| crystal | case | method | magnetization M [Bohr magnetons per atom] |
|---|---|---|---|
| B2 CoFe | (1 1 0) surface, film 12.1 angstroms in thickness | GGA-PBEsol | 2.25 |